{"compound": "amorphous indium-zinc oxide (1:1 In:Zn)", "system": "O atom (bonded to 3 In and 2 Zn; 3.32 Å from the defect) at an O vacancy (charge 0; the missing O was bonded to 3 In; nearest metals In at 2.0 Å, In at 2.3 Å, In at 2.6 Å, Zn at 3.2 Å and Zn at 3.3 Å)", "method": "r2SCAN", "remark": "not checked against measurements; a learned potential made the glass; it may ionize in a larger cell; with the core hole its sign may differ", "initial-state O 1s core-level binding energy shift relative to the O average in the defect-free film [eV]": 0.01, "defect-induced initial-state shift in the O 1s binding energy of the same atom [eV]": 0.19}
{"compound": "amorphous indium gallium zinc oxide with an atomic ratio of In:Ga:Zn = 2:1:3", "system": "O atom (bonded to 1 In, 1 Ga and 1 Zn; 3.34 Å from the defect) at an O vacancy (charge 0; the missing O was bonded to 2 In and 2 Zn; nearest metals In at 1.6 Å, Zn at 1.8 Å, In at 2.3 Å, Zn at 2.5 Å and Zn at 3.4 Å)", "method": "r2SCAN", "remark": "not checked against measurements; a learned potential made the glass; with the core hole its sign may differ", "initial-state O 1s core-level binding energy shift relative to the O average in the defect-free film [eV]": 0.00, "defect-induced initial-state shift in the O 1s binding energy of the same atom [eV]": 0.09}
{"compound": "amorphous In-Ga-Zn oxide (In:Ga:Zn = 1:4:1)", "system": "O atom (bonded to 3 Ga; 3.13 Å from the defect) at an O vacancy (charge 0; the missing O was bonded to 1 In and 2 Ga; nearest metals Ga at 1.8 Å, In at 1.8 Å, Ga at 2.6 Å, Ga at 3.3 Å and Ga at 3.3 Å)", "method": "r2SCAN", "remark": "not checked against measurements; a learned potential made the glass; with the core hole its sign may differ", "initial-state O 1s core-level binding energy shift relative to the O average in the defect-free film [eV]": -0.34, "defect-induced initial-state shift in the O 1s binding energy of the same atom [eV]": 0.02}
{"compound": "amorphous InGaZnO4 (cooled at 3 K/ps)", "system": "O atom (bonded to 1 In, 1 Ga and 1 Zn; 2.57 Å from the defect) at an O vacancy holding one H (charge -1; as H on metal; the missing O was bonded to 2 In and 2 Zn; nearest metals In at 1.7 Å, Zn at 1.9 Å, In at 2.1 Å, Zn at 2.4 Å and Ga at 3.4 Å)", "method": "r2SCAN", "remark": "not checked against measurements; a learned potential made the glass; it may ionize in a larger cell; metals trap two of the electrons, and in HSE06 such forms are almost never as stable as charge +1; without the cell's charged background, about 0.2 eV higher per unit of positive charge; with the core hole its sign may differ", "initial-state O 1s core-level binding energy shift relative to the O average in the defect-free film [eV]": -0.29, "defect-induced initial-state shift in the O 1s binding energy of the same atom [eV]": 0.00}